First-principles data

SrScSb (P4/nmm, #129) | mBEEF | density of states within about 0.4 eV of the Fermi level 0.876 states/eV per atom